Computed values

With DFT (PBEsol), we obtain for Cu6PdRhN2 (space group P4/mmm) (1 + 1 superlattice) (remark: doubtful) an electronic density of states near the Fermi level (within about 0.4 eV) of 0.411 states/eV per atom.
Calculations on Ni2PdPt3CoFe (space group No. 25) (1 + 1 superlattice) with DFT (PBE) yield a mass density of 14.15 g/cm3, a mean nearest-neighbour (NN) spacing of 2.618 angstrom, a unit cell dimension a of 3.755 angstrom, a b lattice parameter of 3.825 angstrom, a unit cell dimension c of 7.548 angstrom and an average distance d_avg from Fe to the 12 nearest atoms of 2.642 angstrom.
Calculations on L21 SnCo2V with DFT-LDA (remark: doubtful: it includes the strain energy of another functional's geometry) yield a heat of formation of -0.10 eV/atom.
Calculations on Ni3Co3Ru2 (space group No. 115) with DFT (PBEsol) yield a net spin moment of 1.10 μB/atom.